Computed values

When PdAgCo$_2$ (P2/m, #10) is calculated with PBEsol, the cell parameter a is 4.576 angstrom, the lattice parameter b is 2.656 angstrom, the c lattice constant is 4.605 angstrom, the ρ is 10.45 g cm⁻³, the mean NN distance is 2.646 angstrom and the conventional-cell β is 109.5 deg.